Calculated properties

Crystal; Symmetry; Case; Functional; Remark; Result
4H-SiC; -; P–F defect pair (P_Si–F_i); DFT-r2SCAN; -; "E_bind (P_Si^1+ + F_i^1+ → (P_Si–F_i)^2+, > 0 is attractive) -0.40 eV; E_bind (P_Si^1+ + F_i^1- → (P_Si–F_i)^0, > 0 is attractive) 0.37 eV"
rhombohedral Cu4SnP10; #160; (02-21) face, terminated by half a layer of P over Cu3P; DFT-r2SCAN; -; E_vac − E_F 5.10 eV
orthorhombic Y2WO6; #19; C atom occupying an O lattice site, site 4a at 0.18 0.64 0.82, in the growth that favours it most; r²SCAN with HSE06 band edges; further charges may be stable; "formation energy at the VBM for charge state +4 -7.19 eV; formation energy at the VBM for charge state +3 -4.41 eV; formation energy at the VBM for charge state +2 -1.51 eV; formation energy at the VBM for charge state +1 1.54 eV; formation energy at the VBM for charge state 0 4.31 eV; formation energy at the VBM for charge state -1 7.84 eV"
HfZrO4; Pc; Ga on Hf's site next to Si on Hf's site, an ordered alloy; DFT-HSE06; "the host may rearrange around Ga_Hf–Si_Hf(+2); the host may rearrange around Ga_Hf(+1)"; E_bind (Ga_Hf^1+ + Si_Hf^1+ → (Ga_Hf–Si_Hf)^2+, > 0 is attractive) 0.42 eV
GeS1−xSex (x = 0.104); #62; chemically disordered alloy; DFT-HSE06; -; "theoretical band-gap energy (incl. SOC) 1.64 eV; theoretical E_g^dir 1.66 eV; theoretical band gap bowing parameter 0.09 eV"
tetragonal Ag2BeSnSe4; #82; Cr atom occupying a Sn lattice site; r²SCAN+rVV10 with HSE06 band edges; -; "N_unpaired (q = 0) 2; N_unpaired (q = -1) 3"
orthorhombic Mg3SeS2; #71; (001) face, terminated by half a layer of MgSe over S, from the bulk band edges; DFT-r2SCAN; -; conduction band minimum below the vacuum level 2.64 eV
lapieite (CuNiSbS3); -; Fe atom occupying a Ni lattice site; r²SCAN with HSE06 band edges; further charges may be stable; "donor level (1+/0) above E_v 0.65 eV; donor level (1+/0) below E_c 0.77 eV"